DFT results

hexagonal Ag2Mg3La (P6/mmm, hexagonal) / r²SCAN / number of 5d electrons per lanthanum atom in filled states 2.7 / occupied La 5d band centre relative to EF -1.38 eV / number of 4f electrons per lanthanum atom in filled states 0.1 / occupied La 4f band centre relative to EF -1.27 eV / number of 4d electrons per silver atom in filled states 9.8 / occupied Ag 4d band centre relative to EF -5.21 eV
monoclinic Ba2GeS4 (P21/m, monoclinic) / r²SCAN+rVV10 shifted to the HSE06 gap / n(0) 2.20 / optical permittivity ε_opt 4.86 / index of refraction at 589 nm 2.29 / optical birefringence (λ → ∞) 0.048 / birefringence Δn at 589 nm 0.054 / Abbe value 19
tetragonal Pd2YCa (P4/mmm, tetragonal) / r²SCAN / mean Bader charge on calcium atoms 1.33 e / mean Bader charge on yttrium atoms 1.64 e / mean Bader charge on palladium atoms -1.48 e
monoclinic BiSn2Pd8 (C2/m, monoclinic) / r²SCAN / R at λ = 450 nm 52 % / R at λ = 550 nm 53 % / R at λ = 633 nm 57 % / R at λ = 650 nm 58 %
tetragonal PrSF (P4/nmm, tetragonal) / r²SCAN / energy separation between the two highest valence bands 0.00 eV
tetragonal GaZn2 (I4/mmm, tetragonal) / r²SCAN / number of 3d electrons per zinc atom in filled states 10 / occupied Zn 3d band centre relative to EF -7.93 eV / number of 4s electrons per gallium atom in filled states 1.6 / occupied Ga 4s band centre relative to EF -6.63 eV / number of 4p electrons per gallium atom in filled states 3.2 / occupied Ga 4p band centre relative to EF -3.68 eV
orthorhombic Pu3I3Cl5 (Amm2, orthorhombic) / r²SCAN+rVV10 / net magnetic moment μ 0.49 μB per atom
trigonal Sn2SrBa3O6 (P-3m1, trigonal) / r²SCAN / energy separation between the two highest valence bands 0.86 eV
tetragonal PbPd6Th (P4/mmm, tetragonal) / r²SCAN / unscreened intraband plasma energy 3.47 eV / minimum unscreened plasma energy over polarizations 3.13 eV / lowest plasmon excitation energy 9.98 eV / solar energy absorption of an opaque layer 45 % / daylight transmittance of a 10 nm film 18 % / hyperbolic window width 0.00 eV
YbRhO3 (Cmcm) / r²SCAN / cell volume per atom 10.9 Å3/atom
trigonal RhPdBaO6 (P312, trigonal) / r²SCAN / rate of change of the band gap with pressure -1.5 meV/GPa / computed bandgap volume deformation potential αV 0.14 eV / computed change in the smallest direct energy gap per unit volumetric strain -0.09 eV / logarithmic volume derivative of the magnetic moment 0.18 / incompressibility K 92.1 GPa
monoclinic ScCs3Cl6 (C2/c, monoclinic) / r²SCAN+rVV10 shifted to the HSE06 gap / lowest photon energy with direct absorption coefficient α_dir ≥ 1 μm⁻¹ 5.78 eV / computed E_onset − Eg 0.14 eV / lowest photon energy with direct absorption coefficient α_dir ≥ 10 μm⁻¹ 5.89 eV / direct contribution to the absorption coefficient at 589 nm 0.00 per μm / ideal solar conversion efficiency of a 0.5 micron thick PV cell without phonon-assisted absorption 0.0 %